| compound | case | theory | remark | energy of the singlet relative to the triplet [kJ/mol] |
|---|---|---|---|---|
| gaseous Mo(CH3N(CH3)NH)I3 | - | ωB97M-V//ωB97X-D3(BJ) | the singlet is spin-contaminated, so the true gap may be twice this | 31.7 |
| gaseous RhO(acac)(cod) | acac: acetylacetonate, cod: 1,5-cyclooctadiene | ωB97M-V//ωB97X-D3(BJ) | the singlet is spin-contaminated, so the true gap may be twice this | 18.4 |
| gaseous IrH(OH)Cl3 | - | ωB97M-V//ωB97X-D3(BJ) | strong spin-orbit coupling is left out | 15.1 |
| gaseous Mo(N(CH3)2)Br3 | - | ωB97M-V//ωB97X-D3(BJ) | the singlet is spin-contaminated, so the true gap may be twice this | 29.8 |